Si-terminated tetragonal MoSi2(112) with an adlayer of P atoms (in-plane cell area 1.24 nm²) was studied in RPBE//rev-vdW-DF2 (remark: not checked against measurements; the surface itself rearranges; may be far too high, as forms that rebuild the surface were set aside), where its adsorbate formation energy averaged over the layer, 14.5 nm⁻², with chemical potentials set by PH3(g) and H2(g) equals -0.13 eV.

an adlayer of N(CH3)2 on Al-terminated Al3Ti(110) (1.4 nm² cell) was studied in r2SCAN+rVV10//rev-vdW-DF2 (remark: not checked against measurements; lies above a mixture of thinner and denser layers in rev-vdW-DF2), where its integral formation energy per adsorbate at 5.0 nm⁻² coverage, vs. CH4(g), NH3(g) and H2(g) equals 1.43 eV.

CH3O* on Ir(211) (in-plane cell area 1.09 nm²) was studied in r2SCAN+rVV10//rev-vdW-DF2, where its integral formation energy per adsorbate at 0.9 nm⁻² coverage, vs. CH4(g), H2O(g) and H2(g) equals 0.21 eV, its integral formation energy per adsorbate at 1.8 nm⁻² coverage, vs. CH4(g), H2O(g) and H2(g) equals 0.24 eV, its integral formation energy per adsorbate at 3.7 nm⁻² coverage, vs. CH4(g), H2O(g) and H2(g) equals 0.41 eV, its integral formation energy per adsorbate at 5.5 nm⁻² coverage, vs. CH4(g), H2O(g) and H2(g) equals 0.59 eV, its integral formation energy per adsorbate at 7.3 nm⁻² coverage, vs. CH4(g), H2O(g) and H2(g) equals 0.75 eV and its integral formation energy per adsorbate at 8.2 nm⁻² coverage, vs. CH4(g), H2O(g) and H2(g) equals 0.79 eV.

a layer of adsorbed C2H5C5H4 on a Rh(111) slab (in-plane cell area 1.57 nm²) was studied in rev-vdW-DF2 (remark: not checked against measurements; a forced packing, past saturation), where its adsorbate formation energy averaged over the layer, 3.8 nm⁻², with chemical potentials set by CH4(g) and H2(g) equals 5.92 eV.

Within RPBE//rev-vdW-DF2, an adlayer of MoCp on Mo(110) (1.75 nm² cell) (remark: not checked against measurements) is found to have an integral formation energy per adsorbate at 0.6 nm⁻², Mo(s)/CH4(g)/H2(g) references of 6.11 eV, an integral formation energy per adsorbate at 1.7 nm⁻², Mo(s)/CH4(g)/H2(g) references of 5.83 eV, an integral formation energy per adsorbate at 2.9 nm⁻², Mo(s)/CH4(g)/H2(g) references of 6.19 eV, an integral formation energy per adsorbate at 3.4 nm⁻², Mo(s)/CH4(g)/H2(g) references of 6.29 eV and an integral formation energy per adsorbate at 4.0 nm⁻², Mo(s)/CH4(g)/H2(g) references of 6.41 eV.

Within RPBE//rev-vdW-DF2, an overlayer of CN on Al-terminated Al3Ta(110) (in-plane cell area 1.4 nm²) (remark: not checked against measurements; the surface itself rearranges; at best metastable in rev-vdW-DF2; lies above a mixture of thinner and denser layers in rev-vdW-DF2; may be far too high, as forms that rebuild the surface were set aside) is found to have an integral formation energy per adsorbate at 8.6 nm⁻² coverage, vs. CH4(g), NH3(g) and H2(g) of 3.15 eV.

a C2H5C5H4 overlayer on Al–Ni-terminated NiAl(110) (in-plane cell area 1.64 nm²) was studied in optB88-vdW//rev-vdW-DF2 (remark: not checked against measurements), where its adsorbate formation energy averaged over the layer, 0.6 nm⁻², with chemical potentials set by CH4(g) and H2(g) equals 6.52 eV, its adsorbate formation energy averaged over the layer, 1.2 nm⁻², with chemical potentials set by CH4(g) and H2(g) equals 6.57 eV, its adsorbate formation energy averaged over the layer, 1.8 nm⁻², with chemical potentials set by CH4(g) and H2(g) equals 6.49 eV, its adsorbate formation energy averaged over the layer, 2.4 nm⁻², with chemical potentials set by CH4(g) and H2(g) equals 6.54 eV and its adsorbate formation energy averaged over the layer, 4.3 nm⁻², with chemical potentials set by CH4(g) and H2(g) equals 6.71 eV.

Within RPBE//rev-vdW-DF2, atomic H adsorbed on Si-terminated RhSi(011) (MnP structure type, axes b < a < c) (in-plane cell area 1.58 nm²) (remark: not checked against measurements) is found to have an E_f per adsorbate at 0.6 nm⁻² (average, referenced to H2(g)) of -0.22 eV, an E_f per adsorbate at 7.6 nm⁻² (average, referenced to H2(g)) of -0.20 eV, an E_f per adsorbate at 10.1 nm⁻² (average, referenced to H2(g)) of -0.21 eV, an E_f per adsorbate at 12.6 nm⁻² (average, referenced to H2(g)) of -0.11 eV, an E_f per adsorbate at 15.2 nm⁻² (average, referenced to H2(g)) of -0.05 eV and an E_f per adsorbate at 17.7 nm⁻² (average, referenced to H2(g)) of -0.02 eV.

an adlayer of atomic Cl on Pt(111) (1.29 nm² cell) was studied in RPBE//rev-vdW-DF2 (remark: the surface itself rearranges; lies above a mixture of thinner and denser layers in rev-vdW-DF2), where its E_f per adsorbate at 12.4 nm⁻² (average, referenced to Cl2(g)) equals -0.07 eV.

Within r2SCAN+rVV10//rev-vdW-DF2, an overlayer of SiH species on the ZrSi2(021) slab terminated by Si atoms (bulk axes c < a < b) (in-plane cell area 0.92 nm²) (remark: not checked against measurements; lies above a mixture of thinner and denser layers in rev-vdW-DF2) is found to have an adsorbate formation energy averaged over the layer, 4.4 nm⁻², with chemical potentials set by SiH4(g) and H2(g) of -0.52 eV.

Within optB88-vdW//rev-vdW-DF2, an overlayer of Br atoms on C49-TiSi2(021) (Si termination, a < c < b) (in-plane cell area 1.36 nm²) (remark: not checked against measurements; the surface itself rearranges) is found to have an E_f per adsorbate at 8.8 nm⁻² (average, referenced to Br2(g)) of -1.66 eV and an E_f per adsorbate at 9.6 nm⁻² (average, referenced to Br2(g)) of -1.57 eV.

an overlayer of CHC on Si-terminated CoSi2(111) (in-plane cell area 1.12 nm²) was studied in RPBE//rev-vdW-DF2 (remark: not checked against measurements), where its adsorbate formation energy averaged over the layer, 8.1 nm⁻², with chemical potentials set by CH4(g) and H2(g) equals 4.26 eV.

an overlayer of SiH3 on Si-terminated Mo5Si3(110) (in-plane cell area 1.01 nm²) was studied in r2SCAN+rVV10//rev-vdW-DF2 (remark: not checked against measurements; at best metastable in rev-vdW-DF2; a forced packing, past saturation), where its adsorbate formation energy averaged over the layer, 9.9 nm⁻², with chemical potentials set by SiH4(g) and H2(g) equals -0.06 eV.

an atomic oxygen adsorbate layer on the Sc/Si-terminated ScSi(010) slab (bulk cell with c < a < b) (in-plane cell area 1.16 nm²) was studied in rev-vdW-DF2 (remark: not checked against measurements; the program warned about an electronic state), where its E_f per adsorbate at 0.9 nm⁻² (average, referenced to O2(g)) equals -4.00 eV.

Within rev-vdW-DF2, Mo/N-terminated β-Mo2N(001) covered with atomic chlorine (in-plane cell area 1.08 nm²) (remark: not checked against measurements; a forced packing, past saturation) is found to have an E_f per adsorbate at 12.0 nm⁻² (average, referenced to Cl2(g)) of -1.83 eV.

Within rev-vdW-DF2, an adlayer of atomic Ru on Ru(10-15) (1.35 nm² cell) (remark: not checked against measurements; lies above a mixture of thinner and denser layers in rev-vdW-DF2) is found to have an average formation energy per adsorbate at a coverage of 3.0 nm⁻², relative to bulk Ru of 0.07 eV, an average formation energy per adsorbate at a coverage of 11.8 nm⁻², relative to bulk Ru of 0.06 eV and an average formation energy per adsorbate at a coverage of 14.8 nm⁻², relative to bulk Ru of 0.07 eV.

Within rev-vdW-DF2, an adlayer of EtCp on Al/Co-terminated CoAl(110) (1.6 nm² cell) (remark: not checked against measurements) is found to have an adsorbate formation energy averaged over the layer, 0.6 nm⁻², with chemical potentials set by CH4(g) and H2(g) of 5.54 eV, an adsorbate formation energy averaged over the layer, 1.3 nm⁻², with chemical potentials set by CH4(g) and H2(g) of 5.55 eV, an adsorbate formation energy averaged over the layer, 1.9 nm⁻², with chemical potentials set by CH4(g) and H2(g) of 5.61 eV, an adsorbate formation energy averaged over the layer, 2.5 nm⁻², with chemical potentials set by CH4(g) and H2(g) of 5.69 eV and an adsorbate formation energy averaged over the layer, 4.4 nm⁻², with chemical potentials set by CH4(g) and H2(g) of 6.27 eV.

Within RPBE//rev-vdW-DF2, an overlayer of NH2 on Si-terminated Mo3Si(110) (in-plane cell area 1.35 nm²) (remark: not checked against measurements; the surface itself rearranges; at best metastable in rev-vdW-DF2) is found to have an adsorbate formation energy averaged over the layer, 15.5 nm⁻², with chemical potentials set by NH3(g) and H2(g) of 0.54 eV.

an overlayer of SiH on Si-terminated NbSi2(10-12) (in-plane cell area 1.53 nm²) was studied in RPBE//rev-vdW-DF2 (remark: not checked against measurements; the surface itself rearranges; at best metastable in rev-vdW-DF2), where its adsorbate formation energy averaged over the layer, 15.0 nm⁻², with chemical potentials set by SiH4(g) and H2(g) equals 0.27 eV.

OH adlayer on the Co/Si-terminated CoSi(100) surface (in-plane cell area 1.17 nm²) was studied in optB88-vdW//rev-vdW-DF2 (remark: not checked against measurements; the surface itself rearranges), where its adsorbate formation energy averaged over the layer, 6.8 nm⁻², with chemical potentials set by H2O(g) and H2(g) equals -0.79 eV, its adsorbate formation energy averaged over the layer, 8.5 nm⁻², with chemical potentials set by H2O(g) and H2(g) equals -0.76 eV and its adsorbate formation energy averaged over the layer, 13.7 nm⁻², with chemical potentials set by H2O(g) and H2(g) equals -0.55 eV.

Within RPBE//rev-vdW-DF2, OH adlayer on the Ni/Si-terminated NiSi(111) surface (in-plane cell area 1.16 nm²) (remark: not checked against measurements) is found to have an adsorbate formation energy averaged over the layer, 0.9 nm⁻², with chemical potentials set by H2O(g) and H2(g) of -1.09 eV, an adsorbate formation energy averaged over the layer, 3.5 nm⁻², with chemical potentials set by H2O(g) and H2(g) of -1.01 eV, an adsorbate formation energy averaged over the layer, 5.2 nm⁻², with chemical potentials set by H2O(g) and H2(g) of -0.92 eV, an adsorbate formation energy averaged over the layer, 6.9 nm⁻², with chemical potentials set by H2O(g) and H2(g) of -0.83 eV, an adsorbate formation energy averaged over the layer, 8.6 nm⁻², with chemical potentials set by H2O(g) and H2(g) of -0.73 eV and an adsorbate formation energy averaged over the layer, 10.4 nm⁻², with chemical potentials set by H2O(g) and H2(g) of -0.62 eV.

Within optB88-vdW//rev-vdW-DF2, OH(ads) on θ-phase CuAl2(001), Al termination (in-plane cell area 1.46 nm²) (remark: not checked against measurements; the surface itself rearranges; may be far too high, as forms that rebuild the surface were set aside) is found to have an adsorbate formation energy averaged over the layer, 13.7 nm⁻², with chemical potentials set by H2O(g) and H2(g) of -1.69 eV and an adsorbate formation energy averaged over the layer, 15.1 nm⁻², with chemical potentials set by H2O(g) and H2(g) of -1.64 eV.

Within rev-vdW-DF2, BH* on Co(0001) (in-plane cell area 0.85 nm²) (remark: not checked against measurements) is found to have an adsorbate formation energy averaged over the layer, 1.2 nm⁻², with chemical potentials set by BH3(g) and H2(g) of -1.26 eV, an adsorbate formation energy averaged over the layer, 4.7 nm⁻², with chemical potentials set by BH3(g) and H2(g) of -1.54 eV, an adsorbate formation energy averaged over the layer, 7.1 nm⁻², with chemical potentials set by BH3(g) and H2(g) of -1.54 eV, an adsorbate formation energy averaged over the layer, 11.8 nm⁻², with chemical potentials set by BH3(g) and H2(g) of -1.49 eV, an adsorbate formation energy averaged over the layer, 14.1 nm⁻², with chemical potentials set by BH3(g) and H2(g) of -1.50 eV and an adsorbate formation energy averaged over the layer, 18.8 nm⁻², with chemical potentials set by BH3(g) and H2(g) of -1.47 eV.

CH3C adlayer/ε-TaN(10-11) (N-terminated) (in-plane cell area 1.12 nm²) was studied in optB88-vdW//rev-vdW-DF2 (remark: not checked against measurements; the surface itself rearranges; a forced packing, past saturation), where its adsorbate formation energy averaged over the layer, 11.6 nm⁻², with chemical potentials set by CH4(g) and H2(g) equals 2.54 eV.

Within optB88-vdW//rev-vdW-DF2, an overlayer of CH3O on Si-terminated NiSi2(111) (in-plane cell area 1.15 nm²) (remark: not checked against measurements; the surface itself rearranges; at best metastable in rev-vdW-DF2; may be far too high, as forms that rebuild the surface were set aside) is found to have an integral formation energy per adsorbate at 12.2 nm⁻² coverage, vs. CH4(g), H2O(g) and H2(g) of 0.62 eV.

atomic O overlayer on the Al-Ir co-terminated (110) face of IrAl (in-plane cell area 1.02 nm²) was studied in r2SCAN+rVV10//rev-vdW-DF2 (remark: not checked against measurements), where its E_f per adsorbate at 1.0 nm⁻² (average, referenced to O2(g)) equals -2.85 eV, its E_f per adsorbate at 3.9 nm⁻² (average, referenced to O2(g)) equals -3.12 eV, its E_f per adsorbate at 5.9 nm⁻² (average, referenced to O2(g)) equals -3.11 eV and its E_f per adsorbate at 7.8 nm⁻² (average, referenced to O2(g)) equals -3.11 eV.

a layer of adsorbed NH on Si-terminated TiSi(210) (lattice parameters b < c < a) (in-plane cell area 0.97 nm²) was studied in rev-vdW-DF2 (remark: not checked against measurements; the surface itself rearranges), where its adsorbate formation energy averaged over the layer, 14.4 nm⁻², with chemical potentials set by NH3(g) and H2(g) equals -0.36 eV, its adsorbate formation energy averaged over the layer, 16.4 nm⁻², with chemical potentials set by NH3(g) and H2(g) equals -0.25 eV and its adsorbate formation energy averaged over the layer, 18.5 nm⁻², with chemical potentials set by NH3(g) and H2(g) equals -0.06 eV.

Within optB88-vdW//rev-vdW-DF2, an adlayer of NH2 on Si-terminated IrSi(011) (axes b < a < c) (1.57 nm² cell) (remark: not checked against measurements; the surface itself rearranges) is found to have an adsorbate formation energy averaged over the layer, 7.6 nm⁻², with chemical potentials set by NH3(g) and H2(g) of -0.66 eV, an adsorbate formation energy averaged over the layer, 10.2 nm⁻², with chemical potentials set by NH3(g) and H2(g) of -0.49 eV, an adsorbate formation energy averaged over the layer, 12.7 nm⁻², with chemical potentials set by NH3(g) and H2(g) of -0.33 eV and an adsorbate formation energy averaged over the layer, 13.3 nm⁻², with chemical potentials set by NH3(g) and H2(g) of -0.27 eV.

Within optB88-vdW//rev-vdW-DF2, adsorbed atomic aluminum on Al-terminated Ni2Al3(10-11) (in-plane cell area 1.21 nm²) (remark: not checked against measurements; the program warned about an electronic state) is found to have an average formation energy per adsorbate at a coverage of 6.6 nm⁻², relative to bulk Al of -0.11 eV, an average formation energy per adsorbate at a coverage of 8.3 nm⁻², relative to bulk Al of -0.12 eV, an average formation energy per adsorbate at a coverage of 10.8 nm⁻², relative to bulk Al of -0.09 eV and an average formation energy per adsorbate at a coverage of 12.4 nm⁻², relative to bulk Al of -0.08 eV.

Within rev-vdW-DF2, SiCl on Ni-terminated delta-Ni2Si(100), cell setting b < a < c (in-plane cell area 1.05 nm²) (remark: not checked against measurements; lies above a mixture of thinner and denser layers in rev-vdW-DF2) is found to have an integral formation energy per adsorbate at 2.9 nm⁻² coverage, vs. SiH4(g), HCl(g) and H2(g) of -1.89 eV and an integral formation energy per adsorbate at 3.8 nm⁻² coverage, vs. SiH4(g), HCl(g) and H2(g) of -1.89 eV.

H adatoms on the Al-terminated (110) surface of γ-TiAl (in-plane cell area 1.37 nm²) was studied in rev-vdW-DF2 (remark: not checked against measurements), where its E_f per adsorbate at 13.1 nm⁻² (average, referenced to H2(g)) equals -0.33 eV, its E_f per adsorbate at 17.5 nm⁻² (average, referenced to H2(g)) equals -0.26 eV, its E_f per adsorbate at 21.9 nm⁻² (average, referenced to H2(g)) equals -0.21 eV and its E_f per adsorbate at 23.4 nm⁻² (average, referenced to H2(g)) equals -0.20 eV.

Within optB88-vdW//rev-vdW-DF2, atomic O overlayer on the Al-Rh co-terminated (110) face of RhAl (in-plane cell area 1.01 nm²) (remark: not checked against measurements) is found to have an E_f per adsorbate at 1.0 nm⁻² (average, referenced to O2(g)) of -3.11 eV, an E_f per adsorbate at 4.0 nm⁻² (average, referenced to O2(g)) of -3.32 eV, an E_f per adsorbate at 5.9 nm⁻² (average, referenced to O2(g)) of -3.23 eV and an E_f per adsorbate at 7.9 nm⁻² (average, referenced to O2(g)) of -3.19 eV.